First-principles data

WC-type NNb, (112̄0) slab, 8.9 Å thick film | PBE | surface energy: 2.9 J/m2